Ge4P5N3 [R3], same cell size and shape as Sn4P5N3; LDA; density of states N(E) averaged over approximately EF ± 0.4 eV 0.314 states/eV per atom
ordered Ag5Te2Se0.5S0.5 [C2]; r2SCAN; density of states N(E) averaged over approximately EF ± 0.4 eV 0.380 states/eV per atom
Zr2MnPt9 [P4/mmm]; AM05; density of states N(E) averaged over approximately EF ± 0.4 eV 0.547 states/eV per atom; spin polarization P close to the Fermi level 20.36 %; largest local magnetic moment (spin contribution) 3.884 Bohr magnetons
Zr3As [I-4], same cell size and shape as Zr3Sb; BEEF-vdW; density of states N(E) averaged over approximately EF ± 0.4 eV 0.929 states/eV per atom